DFT results

SiClI* → SiI* + Cl* step on the Si-terminated PtSi(011) slab (axes b < a < c) by rev-vdW-DF2 => Cl-Si distance in the transition state (breaking bond) 2.81 Å, magnitude of the transition state's imaginary frequency (rigid slab) 56 cm-1, net Bader charge on the adsorbate in the transition state -0.20 e, zero-point correction to the forward barrier -0.01 eV
otherwise adsorbate-free Ge(001)-(2×1), reaction SiH2CH3* → SiH2* + CH3* (decomposition of an adsorbed fragment; the group's CH3 moves to a surface Ge atom that is two bonds from its site, and its Si atom bonds to a surface Ge atom that is two bonds from its site) at the two atoms of one dimer (Ge-SiH2CH3 and Ge-H), 2.56 nm² cell by r²SCAN+rVV10 (remark: a state with two lone dangling bonds may have a lower, spin-polarized form) => zero-point correction to the reaction energy -0.01 eV
clean α-Al2O3(0001), surface O atom (bonded to 3 Al, and to Hf of the adsorbate; level with the adsorbate-free surface's top heavy atom; one of 3 alike) beside reacted HfI4 (split into HfI3 (on Al and O) and I (on Al)), coverage 0.73 per nm² by HSE06 ΔSCF on r²SCAN+rVV10 geometries (remark: its lab check passed, but had no case like this; other products may be lower) => core-level O 1s binding energy (from the vacuum level of the adsorbate-free surface, calibrated to one measured line) 536.68 eV, core-level O 1s binding-energy shift (relative to the substrate's own line) 1.45 eV
Mg3In (P63/mmc), r2SCAN structure by r²SCAN + SOC => product ρλ of resistivity and mean free path (constant mean free path, along a) 10.8 ×10⁻¹⁶ Ω m², product ρλ of resistivity and mean free path (constant mean free path, along c) 10.4 ×10⁻¹⁶ Ω m², product ρλ of resistivity and mean free path (constant mean free path, from the conductivity's mean over directions) 10.7 ×10⁻¹⁶ Ω m²
clean NiSi(010) (Pnma setting, b the shortest axis), HfCl4 adsorbed, 1.13 nm² cell by optB88-vdW//r²SCAN+rVV10 (remark: not checked against measurements; includes a rearrangement of the surface; the slab has a lower form) => molecular adsorption energy (negative if bound) -1.62 eV
SiC (P63mc), Ti on Si's site at the Si core of the basal 90° Shockley partial, 4H polytype, Burgers vector 1/3⟨1-100⟩, line along ⟨11-20⟩, glide plane (0001), core structure: glide set, with the single-period reconstruction, one defect per 12.3 Å of line by dielectric-dependent r²SCAN hybrid on r²SCAN geometries (remark: the same calculation in r2SCAN missed its lab check in Si) => binding energy to the dislocation (positive if they attract, charge 0) 0.74 eV
amorphous InGaZnO4, O atom (bonded to 1 In, 1 Ga and 2 Zn; to 1 In, 1 Ga and 1 Zn without the defect; 2.76 Å from the defect) at an O vacancy (charge 0; the missing O was bonded to 1 In and 3 Zn; nearest metals In at 1.6 Å, Zn at 1.8 Å, Zn at 2.2 Å, Zn at 2.6 Å and In at 3.2 Å) by DFT-r2SCAN (remark: not checked against measurements; a learned potential made the glass; with the core hole its sign may differ) => initial-state O 1s binding-energy shift (relative to its element's mean in the defect-free film) 0.08 eV, initial-state O 1s binding-energy shift (relative to the same atom without the defect) 0.15 eV
formation of Ta(NH)I3* and HI* from Ta(NH)I4* and H* on the nitrogen-terminated (10-11) facet of ε-TaN by rev-vdW-DF2 (remark: a much lower path may exist; a reactant or product has no intact minimum) => Ta-I distance in the transition state (breaking bond) 3.73 Å, I-H distance in the transition state (forming bond) 1.74 Å, magnitude of the transition state's imaginary frequency (rigid slab) 664 cm-1, net Bader charge on the adsorbate in the transition state -0.70 e, zero-point correction to the forward barrier -0.09 eV